methylated amorphous SiO2 with 2.8 Si-CH3/nm² and 1.4 OH/nm² (model of SiOCH), MoCl5 adsorbed on a full inhibitor layer of butylphosphonic acid (bound by BuPO3H2 + OH* → PC4H10O3* + H2O; 0.7 per nm²), slab cell with a surface area of 1.45 nm² by transition-state theory on optB88-vdW//r2SCAN+rVV10 (remark: not checked against measurements; one patch of a glass that a learned potential made; the slab may have a lower form; with estimated vibrations) → Arrhenius activation energy of molecular desorption at 400 °C 1.42 eV, log10(k_des/s⁻¹) for molecular desorption at 250 °C 4.1, log10(k_des/s⁻¹) for molecular desorption at 400 °C 7.1, log10(k_des/s⁻¹) for molecular desorption at 550 °C 9.1